Calculated properties

Q: What does SevenNet-0 (machine-learned potential) give for MgSe4SiZn (space group C2/m)?
A: The V/N is 24.5 Å³/atom.